Crystal & Space group & Functional & Result \\
\hline
Lu3C2 & P-3m1 & HSE06 hybrid DFT & bulk modulus 62 GPa \\
BaO$_{3}$ & Aea2 & DFT (PBEsol) & formation energy -1.44 eV/atom \\